Computed values

With r²SCAN, we obtain for Cd₃TeSe₂ in Cmc2₁ a volume of 30.9 Å³/atom.
With GGA-PBEsol, we obtain for a chlorine-on-tellurium substitution (next to 2 Hf and 1 Sn) in SnHfTe₄ in Imma (doped with 12.5% chlorine) a density of states within about 0.4 eV of the Fermi level of 0.403 states/eV per atom.